{"formula": "CoPTe", "sg": "P2₁3, cubic", "xc": "r²SCAN", "calculated direct band gap [eV]": 0.908}
{"formula": "(112̄0) KLiPdCl₆ surface", "sg": "P312, trigonal", "case": "6.3 Å thick film", "xc": "HSE", "E_vac − E_CBM [eV]": 4.32}
{"formula": "Ba₂MgSbO₆", "sg": "Fm3̄m, cubic", "case": "neutral N at an interstitial site, 30-atom simulation cell, with respect to the elemental phases", "xc": "MACE-MPA-0 (machine-learned potential)", "formation energy E_f [eV]": 1.07}
{"formula": "MgGeAs₂", "sg": "I4̄2d, tetragonal", "case": "Se substitutional on Mg, site fraction 1/10", "xc": "HISS", "calculated largest energy gap near the Fermi level [eV]": 1.662, "calculated ε(lowest unoccupied) − ε(highest occupied) [eV]": 1.662}
{"formula": "Ta₃Mo₂Fe", "sg": "P4/mmm, tetragonal", "xc": "EAM (force field)", "arithmetic mean of the Voigt and Reuss shear moduli [GPa]": 74.99, "VRH Young's modulus [GPa]": 199.8, "elastic constant C11 [GPa]": 265.5, "elastic constant C12 [GPa]": 163.7, "elastic constant C13 [GPa]": 158.5, "elastic constant C33 [GPa]": 289.8}
{"formula": "(112̄0) CoPdNi₂ surface", "sg": "P6̄m2, hexagonal", "case": "5.1 Å thick film", "xc": "GGA-PBEsol", "work function Φ [eV]": 4.66}
{"formula": "Sr₃Pt₄Zn₄", "sg": "C2/m, monoclinic", "case": "In substitutional on Zn (4-fold site), site fraction 1/12", "xc": "r²SCAN+SOC", "N(E) within ~0.4 eV of E_F [states/eV per atom]": 0.367}
{"formula": "SnPtS₃Te", "sg": "P3m1, trigonal", "case": "neutral missing Te atom, 24-atom simulation cell, with respect to the elemental phases", "xc": "rev-vdW-DF2", "formation energy E_f [eV]": -0.19}